DFT results

Formula	Symmetry	Case	Theory	Remark	Result
V2B3	Cmcm, no. 63	(0 0 1) facet, 10.4 Å thick	GGA-PBE	-	density of states within about 0.2 eV of the Fermi level 0.470 states/eV per atom
WNbSi4	-	(001) thin film, ≈12-Å-thick layer	revPBE	-	density of states within about 0.2 eV of the Fermi level 0.418 states/eV per atom
AgAl	R-3m	(11-20) surface, 5.8 Å film	GGA-PBE	-	density of states within about 0.2 eV of the Fermi level 0.321 states/eV per atom
Fe	Fm-3m, no. 225	-	GGA-PBEsol	doubtful	density of states within about 0.2 eV of the Fermi level 1.603 states/eV per atom; mean Fermi velocity 3.780 10⁵ m/s
orthorhombic PdGe	-	-	r2SCAN+D3(BJ)-ATM	-	density of states within about 0.2 eV of the Fermi level 0.244 states/eV per atom
CrMnTe2	R3m, no. 160	-	GGA-PBEsol	-	density of states within about 0.2 eV of the Fermi level 0.469 states/eV per atom; mean Fermi velocity 3.696 10⁵ m/s; spin polarisation near the Fermi level 97.46 %; largest spin moment on one atom 4.901 μB
Cu3Sn	P63/mmc, no. 194	(0001) facet, 4.3 Å thick	BLYP	-	density of states within about 0.2 eV of the Fermi level 0.455 states/eV per atom
NbTaMo2	Fm-3m	(110) surface, 6.8 Å film	DFT-LDA	-	density of states within about 0.2 eV of the Fermi level 1.169 states/eV per atom
TaMoS2Se2	Pm	sheet, 1 layer	PBE+D3(BJ)	-	density of states within about 0.2 eV of the Fermi level 0.609 states/eV per atom
IrSn4	Ccce	(110) surface, 11.3 Å film	GGA-PBE	-	density of states within about 0.2 eV of the Fermi level 0.399 states/eV per atom
Ti4CN	I-4m2, no. 119	(1 0 0) facet, 6.2 Å thick	r²SCAN	-	density of states within about 0.2 eV of the Fermi level 0.622 states/eV per atom
NiCu6	C2/m, no. 12	-	DFT-LDA	-	density of states within about 0.2 eV of the Fermi level 0.426 states/eV per atom
CaMnCoP2	I-4m2	(100) surface, 5.7 Å film	GGA-PBEsol	doubtful	density of states within about 0.2 eV of the Fermi level 0.886 states/eV per atom
YSc	P-6m2	(11-20) surface, 6.9 Å film	GGA-PBEsol	-	density of states within about 0.2 eV of the Fermi level 1.831 states/eV per atom
ordered Hf0.25Ti0.75	Imm2, no. 44	(1 0 0) facet, 4.5 Å thick	GGA-PBEsol	-	density of states within about 0.2 eV of the Fermi level 1.750 states/eV per atom
ordered Ta0.5Nb0.5Al3	C2/m, no. 12	(0 1 0) facet, 9.6 Å thick	optB88-vdW	-	density of states within about 0.2 eV of the Fermi level 0.445 states/eV per atom